DFT results

## La₂AgSn₃ intermetallic (P3m1)
r2SCAN results
density: 7.13 g/cm3
signed distance to the hull of all other phases (positive above): 89 meV/atom
E_coh per atom: 4.07 eV atom⁻¹
N(EF): 0.59 per eV per atom

## neodymium beryllium oxide (Nd₂BeO₄) (P2₁/c)
r2SCAN results
density: 7.05 g/cm3
signed distance to the hull of all other phases (positive above): 11 meV/atom

## sodium tungsten nitride (NaWN₂) (R3̄m)
rev-vdW-DF2 results
density: 8.73 g/cm3
signed distance to the hull of all other phases (positive above): 63 meV/atom
N(EF): 0.50 per eV per atom

## Heusler ScNi2Sn (Fm-3m)
r2SCAN results
density: 7.80 g/cm3
signed distance to the hull of all other phases (positive above): 5 meV/atom
E_coh per atom: 4.68 eV atom⁻¹
N(EF): 0.57 per eV per atom

## Al₂CN (Pmc2₁), spin-unpolarized
r2SCAN results
density: 2.93 g/cm3
E_coh per atom: 5.39 eV atom⁻¹
N(EF): 0.505 per eV per atom

## CsAl(CN₂)₂ (Fdd2), spin-unpolarized
r2SCAN results
density: 2.43 g/cm3
E_coh per atom: 5.46 eV atom⁻¹

## aluminium orthovanadate (P2/c)
r2SCAN results
density: 4.32 g/cm3
signed distance to the hull of all other phases (positive above): 63 meV/atom
E_coh per atom: 6.07 eV atom⁻¹

## NaAlAs4 (Pnma)
r2SCAN+rVV10 results
density: 4.15 g/cm3
signed distance to the hull of all other phases (positive above): 30 meV/atom
E_coh per atom: 3.21 eV atom⁻¹

## half-Heusler TiNiGe
PBEsol results
density: 6.81 g/cm3
signed distance to the hull of all other phases (positive above): -91 meV/atom
lab value: TiNiGe (NiTiSi type, Pnma): density = 7.11 g/cm³ (293 K, X-ray density, X-ray diffraction)

## scandium magnesium aluminum boride (Sc₃Mg₂AlB₁₂) (P6/mmm)
r2SCAN results
density: 3.28 g/cm3
E_coh per atom: 5.71 eV atom⁻¹
N(EF): 0.165 per eV per atom

## ZrTcGe (P-62m)
PBEsol results
density: 8.88 g/cm3
N(EF): 0.32 per eV per atom

## CdBeSi2N4 (Pmn21)
r2SCAN+rVV10 results
density: 4.86 g/cm3
signed distance to the hull of all other phases (positive above): 130 meV/atom
E_coh per atom: 5.25 eV atom⁻¹